Within DFT-r2SCAN, Au1 Pd4 W1 (space group Pmmm, orthorhombic) is found to have a Fermi-level density of states of 0.53 per eV per atom.
Fe2 Ir1 Ni5 (space group Pbam, orthorhombic) was studied in DFT-r2SCAN, where its Fermi-level density of states equals 0.44 per eV per atom.
double perovskite Sr2CeIrO6 was studied in DFT-r2SCAN, where its Fermi-level density of states equals 0.16 per eV per atom.
Within DFT-r2SCAN, Cr1 N2 Ni1 (space group I-42d, tetragonal) is found to have a Fermi-level density of states of 0.28 per eV per atom.
Within DFT-r2SCAN, Ag6 Al1 In3 (space group P21/m, monoclinic) is found to have a Fermi-level density of states of 0.30 per eV per atom.
Cu3 Si1 Y2 (space group Pmm2, orthorhombic) was studied in DFT-r2SCAN, where its Fermi-level density of states equals 0.58 per eV per atom.
La4NSe2S (space group P2/m) was studied in r2SCAN+rVV10, where its Fermi-level density of states equals 0.44 per eV per atom.
Within DFT-r2SCAN, Ca2 Mg9 Y1 (space group R-3m, rhombohedral) is found to have a Fermi-level density of states of 0.56 per eV per atom.
Within DFT-r2SCAN, Ti5VCo6 (space group Immm) is found to have a Fermi-level density of states of 0.50 per eV per atom.
Within DFT-r2SCAN, CuZnP (space group R3m) is found to have a Fermi-level density of states of 0.075 per eV per atom.
Ca1 Ga4 Pt6 (space group P-6m2, hexagonal) was studied in DFT-r2SCAN, where its Fermi-level density of states equals 0.32 per eV per atom.
C1 Co2 Rh1 Sc1 (space group P4/mmm, tetragonal) was studied in DFT-r2SCAN, where its Fermi-level density of states equals 0.19 per eV per atom.
Within DFT-r2SCAN, B4 Fe1 Ta1 (space group P6/mmm, hexagonal) is found to have a Fermi-level density of states of 0.20 per eV per atom.
Ru3 Ta2 V1 (space group Cmmm, orthorhombic) was studied in DFT-r2SCAN, where its Fermi-level density of states equals 0.89 per eV per atom.
Within DFT-r2SCAN, B2 Co5 Mg2 Mo1 (space group P4/mbm, tetragonal) is found to have a Fermi-level density of states of 0.35 per eV per atom.
Within DFT-r2SCAN, Y5Fe2Au (space group I4/mcm) is found to have a Fermi-level density of states of 0.76 per eV per atom.
YMn6Al6 (space group Imm2) was studied in DFT-r2SCAN, where its Fermi-level density of states equals 0.48 per eV per atom.
N4 Ti1 Zr3 (space group Pm-3m, cubic) was studied in DFT-r2SCAN, where its Fermi-level density of states equals 0.37 per eV per atom.
Within DFT-r2SCAN, Fe1 Mg1 P1 (space group P4/nmm, tetragonal) is found to have a Fermi-level density of states of 0.033 per eV per atom.
Co2 Ni5 Rh4 (space group C2/m, monoclinic) was studied in DFT-r2SCAN, where its Fermi-level density of states equals 0.84 per eV per atom.
Within DFT-r2SCAN, La3 Ni6 Pt1 Rh2 (space group R-3m, rhombohedral) is found to have a Fermi-level density of states of 0.69 per eV per atom.
Ag3 S1 Se1 (space group P-1, triclinic) was studied in DFT-r2SCAN, where its Fermi-level density of states equals 0.21 per eV per atom.
SrCoZn3 (space group Pm-3m) was studied in DFT-r2SCAN, where its Fermi-level density of states equals 0.48 per eV per atom.
Within DFT-r2SCAN, Cm2Ni2Cu (space group Immm, orthorhombic) is found to have a Fermi-level density of states of 0.52 per eV per atom.
Ga8 Pd2 Pt1 (space group C2/m, monoclinic) was studied in DFT-r2SCAN, where its Fermi-level density of states equals 0.22 per eV per atom.
Ag1 Cu1 Y1 (space group P21/c, monoclinic) was studied in DFT-r2SCAN, where its Fermi-level density of states equals 0.64 per eV per atom.
Within DFT-r2SCAN, Ca2 Cu2 Zn3 (space group C2/m, monoclinic) is found to have a Fermi-level density of states of 0.45 per eV per atom.
C1 Co2 Fe1 Sc1 (space group P4/mmm, tetragonal) was studied in DFT-r2SCAN, where its Fermi-level density of states equals 0.37 per eV per atom.
Remeika phase Sr3Rh4Sn13 was studied in DFT-r2SCAN, where its Fermi-level density of states equals 0.48 per eV per atom.
Within DFT-r2SCAN, Al1 Ni15 Zn4 (space group P4/mmm, tetragonal) is found to have a Fermi-level density of states of 0.63 per eV per atom.
CrSnO4 (space group I-4m2) was studied in r2SCAN+U, where its Fermi-level density of states equals 0.054 per eV per atom.
Ca1 N4 Zr3 (space group P63/mmc, hexagonal) was studied in DFT-r2SCAN, where its Fermi-level density of states equals 0.21 per eV per atom.